Crystal  Space group  Case  Functional  Remark  d$_{NN}$(B–Zn) at q = 0 [angstrom]  B displacement from the ideal lattice site, charge state 0 [angstrom]  d$_{NN}$(B–Zn) at q = -1 [angstrom]  B displacement from the ideal lattice site, charge state -1 [angstrom]  d$_{NN}$(B–Zn) at q = -2 [angstrom]  B displacement from the ideal lattice site, charge state -2 [angstrom]
MgZn$_3$Se$_4$  P$\bar{4}$3m  B incorporated on the Se sublattice (B$_\text{Se}$), chemically ordered alloy  hybrid DFT (HSE06)  this charge state isn't settled  2.12  0.33  2.06  0.29  2.03  0.13